{"formula": "gaseous Cu(acac)(C2Me2)", "case": "name: (acetylacetonato)(2-butyne)copper", "xc": "B2GP-PLYP-D3(BJ)//ωB97X-D3(BJ)", "remark": "not checked against measurements; the double hybrid and the other functionals disagree", "adiabatic ionization potential [eV]": 8.03}
{"formula": "gaseous Sc(OAc)3", "case": "name: tris(acetato)scandium", "xc": "B2GP-PLYP-D3(BJ)//ωB97X-D3(BJ)", "remark": "not checked against measurements", "adiabatic ionization potential with rearrangement of the cation [eV]": 9.76}
{"formula": "gaseous TeH(NiPr2)", "case": "name: (diisopropylamido)hydridotellurium", "xc": "CCSD(T)//ωB97X-D3(BJ)", "remark": "not checked against measurements; the ion is at best metastable", "adiabatic ionization potential [eV]": 7.15}
{"formula": "gaseous Se(NH2)(NEt2)", "case": "name: amido(diethylamido)selenium", "xc": "r2SCAN-D4//ωB97X-D3(BJ)", "remark": "not checked against measurements; the ion is at best metastable", "adiabatic ionization potential [eV]": 6.97, "adiabatic electron affinity [eV]": 0.20, "VDE (anion) [eV]": 1.48}
{"formula": "gaseous SeCl(NHtBu)", "case": "name: (tert-butylamido)chloroselenium", "xc": "ωB97M-V//ωB97X-D3(BJ)", "remark": "not checked against measurements; the ion is at best metastable", "adiabatic ionization potential [eV]": 8.10}